Simulation summary

Compound	Case	Method	Remark	Binding energy (positive if bound) relative to 2 separate atoms of interstitial H 2.4 Å into the amorphous SiO2 (Fermi level at the VBM of Si) [eV]
O vacancy with added 2 H near the interface of Al-doped HfO2/SiO2 on Si(001)	0.5 Å into the amorphous SiO2 from interface 2, the first interface of SiO2 with HfO2	HSE06	one site in one model; not checked against measurements	-0.18